Computed values

Formula & Symmetry & System & Functional & Result \\
\hline
Ti4AlGeN2 & P-6m2 & - & r2SCAN meta-GGA & energy of formation -1.29 eV per atom \\
AgAu3Se2 & R-3m & gap: HSE06, wavelength: 589, thickness: 500 & r2SCAN with spin-orbit coupling, by independent particles and with the shift to HSE06's gap & spread of the onset of absorption between polarisations with spin-orbit coupling 0.00 eV; absorption coefficient at 589 nm with spin-orbit coupling 12.49 per μm; limiting solar efficiency of a film 500 nm thick with spin-orbit coupling 19.5 %; electronic permittivity by independent particles with spin-orbit coupling 10.55 \\